* C2 Ge1 Si3 in P3m1, trigonal, at p = 1.5 GPa: rev-vdW-DF2 volumetric change -1.689 %
* tetragonal WO3 in P4/ncc, at 4 GPa: PBEsol volumetric change -4.917 %
* C2 Ge2 Hf1 Si3 in P3m1, trigonal, at p = 12 GPa: PBE volumetric change -7.792 %
* Li2IrFeO4 in R-3m, at 6 GPa: PBE (remark: doubtful: the run may have ended in a false, metastable or unconverged electronic or spin state) volumetric change -4.232 %